{"compound": "cubic silver (Ag)", "space_group": "Fm-3m", "system": "substitutional Ta impurity (Ta(Ag))", "method": "PBEsol + defect scattering theory", "residual resistivity in the dilute limit [μΩ cm per at.%]": 17.3}
{"compound": "InGaZnO4 (amorphous)", "system": "In atom (neighbours O at 2.10, 2.10, 2.16, 2.17, 2.21 and 2.45 Å; nearest metal Ga at 3.06 Å; 5.3 Å from the defect) at an O vacancy holding one H (charge 0; as H on metal; the missing O was bonded to 2 In, 1 Ga and 1 Zn; nearest metals In at 1.9 Å, In at 2.1 Å, Zn at 2.2 Å, Ga at 3.3 Å and Ga at 3.4 Å)", "method": "LAK on r²SCAN geometries", "remark": "not checked against measurements; a learned potential made the glass; it may ionize in a larger cell; the isotropic part lacks core polarization; this form is never the stable one in HSE06", "isotropic ¹¹⁵In hyperfine coupling [MHz]": 102, "principal ¹¹⁵In hyperfine value (smallest in size) [MHz]": 100, "principal ¹¹⁵In hyperfine value (middle in size) [MHz]": 100, "principal ¹¹⁵In hyperfine value (largest in size) [MHz]": 105}
{"compound": "Me-amd loss from adsorbed Al(Me-amd)(CH3)2, giving Al(CH3)2* + Me-amd*, on Al/Ir-terminated IrAl(110)", "system": "Me-amd: N,N'-dimethylacetamidinate", "method": "RPBE//rev-vdW-DF2", "remark": "this method puts whole depositions too far uphill", "reaction energy (each species adsorbed separately) [eV]": -0.15}
{"compound": "RuF2⁻ formation from gaseous RuF2(CO) by electron-induced dipolar dissociation with loss of CO⁺", "method": "PBE0-D3(BJ)//ωB97X-D3(BJ)", "remark": "not checked against measurements", "thermochemical threshold energy at 0 K [eV]": 13.36}
{"compound": "silicon (Si)", "system": "substitutional Ni impurity (Ni(Si)), charge +1, spin 1/2, about C3v symmetry, nucleus: Si with 1 Ni at 2.28 Å and 3 Si at 2.36 Å, 2.28 Å from the atom with the most spin", "method": "r²SCAN on HSE06 geometries", "remark": "sensitive to the k-mesh", "net spin on the atom (in its Voronoi cell) [electrons]": 0.200}
{"compound": "V_O defect in the vicinity of the polar-face 4H-SiC/nitrided SiO2 interface", "system": "4.6 Å into the amorphous SiO2 film, measured from interface 1 (Si-polar (0001) surface of 4H-SiC in contact with nitrided SiO2), site with 2-fold coordination to Si", "method": "hybrid DFT (HSE06)", "remark": "one site in one model; a metastable level; this method missed its lab check", "vertical level above valence band of 4H-SiC (charge +2 to +1) [eV]": 2.76, "relaxation energy after the vertical transition (charge +2 to +1) [eV]": 2.27, "mass-weighted displacement ΔQ between the charge states (+2/+1) [amu^½ Å]": 6.2}
{"compound": "surface step Nb(CH3O)5* + H* ⟶ Nb(CH3O)4* + CH3OH* on NbSi2(10-12) terminated by Si", "method": "harmonic transition-state theory on rev-vdW-DF2", "remark": "this method missed its lab check on barriers; the barrier may be far too high, as the path may not begin at the reactant's lowest pose", "log10 of the forward rate constant in s⁻¹ (200 °C, per site at unit coverages)": -0.5, "log10 of the forward rate constant in s⁻¹ (300 °C, per site at unit coverages)": 2.1, "log10 of the forward rate constant in s⁻¹ (400 °C, per site at unit coverages)": 3.9, "log10 of the backward rate constant in s⁻¹ (300 °C, per site at unit coverages)": 8.7}
{"compound": "amorphous SiO2 with 4.1 OH per nm²", "system": "full inhibitor layer of 1,2,4-triazole (bound by triazole + OH* → C2H2N3* + H2O), 1.45 nm² cell, 3.4 molecules per nm²", "method": "HSE06-D3(BJ)//r²SCAN+rVV10", "remark": "r2SCAN+rVV10 missed its lab check on layers' densities and losses; one patch of a glass that a learned potential made; the full layer is unfavourable at 200 °C and 100 Pa; the slab has a lower form; this layer may not form", "mean reaction energy per molecule [eV]": 0.44, "reaction energy of putting back the most weakly held molecule [eV]": 0.62}
{"compound": "wurtzite-structure AlN with 27.1% of its cation sites occupied by Sc", "system": "fully relaxed, one Al35Sc13N48 SQS, uniform switching through the layered hexagonal (P6_3/mmc) structure", "method": "r²SCAN+rVV10", "remark": "this method missed its lab check; real films switch at far lower fields", "intrinsic coercive field from the path's steepest slope (forward) [MV/cm]": 16.1, "intrinsic coercive field from the path's steepest slope (backward) [MV/cm]": 15.6}
{"compound": "Ga2O3 (amorphous)", "system": "O atom (bonded to 3 Ga; 2.42 Å from the defect) at an O vacancy holding one H (charge -1; as H on metal; the missing O was bonded to 3 Ga; nearest metals Ga at 1.3 Å, Ga at 1.6 Å, Ga at 2.6 Å, Ga at 3.5 Å and Ga at 3.5 Å)", "method": "DFT (r2SCAN)", "remark": "not checked against measurements; a learned potential made the glass; metals trap two of the electrons, and in HSE06 such forms are almost never as stable as charge +1; without the cell's charged background, about 0.2 eV higher per unit of positive charge; with the core hole its sign may differ", "initial-state O 1s binding-energy shift (relative to its element's mean in the defect-free film) [eV]": -0.12, "initial-state O 1s binding-energy shift (relative to the same atom without the defect) [eV]": 0.04}
{"compound": "gas-phase reaction Hf(CH3O)(MeCp)2(CH3) + B(OH)(OSiH3)2 → Hf(OB(OSiH3)2)(CH3O)(MeCp)(CH3) + MeCpH", "system": "second reactant: a molecular model of boron's hydroxyl; surface modeled: silica; MeCpH: 1-methylcyclopentadiene", "method": "ωB97M-V//ωB97X-D3(BJ)", "remark": "not checked against measurements; part of the path wasn't followed, so the barrier may be higher", "activation enthalpy at 298 K (from separated reactants, singlet path) [kJ/mol]": 62.0}
{"compound": "P42/nmc tetragonal Hf0.5Zr0.5O2, Sc on 18.8% of cation sites, compensating O vacancies on 4.69% of O sites", "system": "unstressed, disorder represented by a single Hf13Zr13Sc6O61 quasirandom cell", "method": "DFT (r2SCAN)", "remark": "the same calculation in r2SCAN+rVV10 missed its lab check; the polar phase is strongly distorted; a more distorted form of the stress-free polar phase is lower; the tetragonal cell is distorted, and is tetragonal only on average; nearer to cubic than to tetragonal", "energy relative to the polar Pca21 phase [meV per formula unit]": -28.1}
{"compound": "4H-SiC(0001) with bilayer-height steps and H termination away from the reaction site", "system": "reaction SiCl2(g) → SiCl2* (addition to dangling bonds; the Si atom bridges the two sites) at two neighbouring atoms of a step's edge (bare C and bare C), 2.62 nm² surface cell", "method": "r²SCAN+rVV10", "remark": "this method missed its lab check on barriers; a lower path may exist; a spin crossing wasn't calculated; other bonds change too", "activation barrier (from the adsorbed state) [eV]": 0.05, "transition-state energy (relative to the separated reactants) [eV]": -2.34, "reverse barrier [eV]": 0.26}
{"compound": "cubic rhodium (Rh)", "space_group": "Fm-3m", "system": "substitutional W (Rh site) at the 1/2⟨110⟩ dislocation of edge character, 1/2⟨110⟩(111) slip system, dislocation line along ⟨112⟩, one defect every 9.3 Å along the dislocation", "method": "DFT-PBEsol", "remark": "the same calculation in r2SCAN missed its lab check in other metals", "binding energy to the dislocation (positive if they attract) [eV]": 0.31}
{"compound": "attack by HF(aq) on the SiON model cluster Si(NHSiH3)(OSiH3)(OH)-OSiH3 with rupture of the Si–O bond", "system": "3 additional explicit water molecules, 1 M etchant, associative pathway, not the lowest path found", "method": "ωB97M-V/SMD//B3LYP-D4", "remark": "this method missed its lab check; a structure keeps a stray imaginary mode", "Gibbs energy barrier at 25 °C (largest rise from the reactants or any minimum reached first) [kJ/mol]": 56.0}
{"compound": "bare Mo(110)", "system": "surface Mo atom (bonded to 10 Mo, and to 2 Cl of the adsorbate; 0.1 Å above the adsorbate-free surface's top heavy atom) beside the adsorbed product of the step SiH2Cl* → SiH2* + Cl* (earlier: SiH2Cl2 dissociates at its bond to Cl), coverage 0.89 per nm²", "method": "r²SCAN ΔSCF on r²SCAN+rVV10 geometries", "remark": "its lab check passed, but had no case like this; the product may have lower forms", "core-level Mo 3d5/2 binding energy (from the Fermi level, calibrated to one measured line) [eV]": 227.84, "core-level Mo 3d5/2 binding-energy shift (relative to the substrate's own line) [eV]": -0.06, "initial-state part of the Mo 3d5/2 shift (relative to the substrate's own line) [eV]": 0.17, "final-state (screening) part of the Mo 3d5/2 shift (relative to the substrate's own line) [eV]": -0.23}
{"compound": "the reaction CH3C(C)CH* → CH3CC* + CH* on Al-terminated Al3Ti(110)", "method": "rev-vdW-DF2", "remark": "this method missed its lab check", "activation barrier from the adsorbed reactant [eV]": 1.40}
{"compound": "bare, unpassivated NiSi(010) (space group No. 62, Pnma setting, b shortest)", "system": "surface Ni atom (bonded to 4 Si, and to N and Co of the adsorbate; level with the adsorbate-free surface's top heavy atom) beside intact adsorbed Co(CO)3(NO), 0.89 nm⁻² coverage", "method": "r²SCAN ΔSCF on r²SCAN+rVV10 geometries", "remark": "its lab check passed, but had no case like this; the thin slab distorts; the surface is metastable, as it has a lower form; partly dissociated, with a bond stretched by over 18%; its calibration, in a metal, may not carry over; a bond of the surface opens", "core-level Ni 2p3/2 binding energy (from the Fermi level, calibrated to one measured line) [eV]": 853.11}
{"compound": "HfO2 (polar orthorhombic Pca2₁) doped with Mg on 3.12% of the cation sublattice and charge-balanced by vacancies on 1.56% of O sites", "system": "(111) thin film, in-plane biaxial strain 0%, one Hf31MgO63 quasirandom supercell, homogeneous ferroelectric switching with the path passing through the tetragonal polymorph", "method": "DFT-PBEsol", "remark": "the same calculation in r2SCAN+rVV10 missed its lab check; the tetragonal structure is distorted; real films switch at far lower fields", "intrinsic coercive field from the path's steepest slope (forward) [MV/cm]": 16.3, "intrinsic coercive field from the path's steepest slope (backward) [MV/cm]": 15.5}
{"compound": "HfO2 (Pca2₁) doped with Si at 6.25% of the cation sublattice", "system": "(111) thin film, in-plane biaxial strain 0%, one Hf30Si2O64 quasirandom supercell, homogeneous ferroelectric switching with the path passing through the tetragonal polymorph", "method": "DFT (LDA)", "remark": "the same calculation in r2SCAN+rVV10 missed its lab check; the tetragonal structure is distorted; real films switch at far lower fields", "intrinsic coercive field from the path's steepest slope (forward) [MV/cm]": 13.1, "intrinsic coercive field from the path's steepest slope (backward) [MV/cm]": 14.9}
{"compound": "amorphous In-Ga oxide (In:Ga = 1:1)", "system": "O atom (bonded to 2 In and 1 Ga; 3.38 Å from the defect) at interstitial H (charge -1; as a hydroxyl; nearest metals Ga at 2.4 Å, In at 2.6 Å, In at 2.7 Å, Ga at 2.8 Å and Ga at 2.9 Å)", "method": "DFT (r2SCAN)", "remark": "such values missed their lab check; a learned potential made the glass; the structure isn't a minimum in HSE06; metals trap two of the electrons, and in HSE06 such forms are almost never as stable as charge +1; includes a lasting rearrangement of the glass", "quadrupole coupling C_Q of ¹⁷O [MHz]": 5.25, "field-gradient asymmetry η": 0.12}
{"compound": "SiMe2(NMe2)2 adsorbed on β-Si3N4(0001) with 6.0 OH and 6.0 NH per nm²", "system": "molecular adsorption, coverage 0.67 nm⁻²", "method": "RPBE-D3//r²SCAN+rVV10", "remark": "not checked against measurements; the surface is metastable, as it has a lower form", "adsorption energy (negative if bound) [eV]": -0.93}
{"compound": "germanium (Ge)", "system": "complex of a substitutional C impurity and a F interstitial defect (C(Ge)–F(i)), at the experimental lattice parameters, charge state -1", "method": "DFT (r2SCAN)", "Bader charge of Ge (one atom 1.6 Å from the defect's centre) [e]": 0.61, "Bader charge of Ge (one atom 1.7 Å from the defect's centre) [e]": 0.56, "Bader charge of Ge (mean over 2 atoms 3.0 Å from the defect's centre) [e]": 0.35, "Bader charge of Ge (mean over 4 atoms 3.2 Å from the defect's centre) [e]": 0.03, "Bader charge of Ge (mean over 2 atoms 3.6 Å from the defect's centre) [e]": 0.10, "Bader charge of Ge (mean over 2 atoms 4.1 Å from the defect's centre) [e]": -0.04}
{"compound": "otherwise clean adatom-reconstructed Si(111)-2×2 surface", "system": "reaction H* + H* → H2(g) (recombinative desorption) at an adatom and the nearest rest atom (Ge-H and Ge-H), 1.54 nm² surface cell", "method": "rev-vdW-DF2//r²SCAN+rVV10", "remark": "r2SCAN+rVV10 missed its lab check on barriers; its electronic state is in doubt", "activation barrier [eV]": 1.77, "reverse barrier (from the adsorbed products) [eV]": 0.74}